* Ca-Ir-Pd-Ga compound CaIrPdGa<sub>2</sub> (P4/nmm): DFT-r2SCAN unscreened plasma energy of free electrons 4.42 eV, least unscreened plasma energy over polarisations 4.23 eV, lowest plasmon 13.85 eV, plasmonic quality −ε1/ε2 at 633 nm 0.51, sunlight absorbed by an opaque piece 35 %, daylight through a 10 nm film 29 %
* niobium vanadium boride Nb<sub>4</sub>VB<sub>6</sub> (Cmmm): DFT-r2SCAN mean Bader charge (Nb) 1.07 e, mean Bader charge (V) 1.30 e, mean Bader charge (B) -0.93 e
* scandium titanium oxide Sc<sub>4</sub>Ti<sub>3</sub>O<sub>12</sub> (P1): DFT-r2SCAN distance to the next valence band 0.03 eV
* Ti-Cr-Rh-Zn compound TiCrRhZn (F-43m): DFT-r2SCAN states at the Fermi level per eV per atom of its element (Ti 3d) 0.073, states at the Fermi level per eV per atom of its element (Cr 3d) 0.067, states at the Fermi level per eV per atom of its element (Rh 4d) 0.045, states at the Fermi level per eV per atom of its element (Zn 3d) 0.001